According to rVV10, hexagonal C1 Ge2 Si1 (space group P-6m2, No. 187) (at 2 GPa) has a volume per atom of 20.6 Å³/atom. At the PET-OMat-S (machine-learned potential) level, orthorhombic C1 Ge3 Si3 Sn1 (space group Amm2, No. 38) (under uniaxial strain of +2% in the [010] direction) shows a volume per atom of 19.3 Å³/atom. According to DFT-PBEsol, trigonal As1 In3 Sb2 (space group P3m1, No. 156) has a volume per atom of 32.5 Å³/atom. At the DFT-PBE level, trigonal Ge3 N4 (space group P31c, No. 159) (under uniaxial strain of +1% in the [0001] direction) shows a volume per atom of 12.8 Å³/atom.